Computed values

calcium manganese tin germanide (Ca4Mn4Sn3Ge) (I4mm)
functional: r²SCAN
remark: not the ground state; doubtful
E_form: -0.49 eV per atom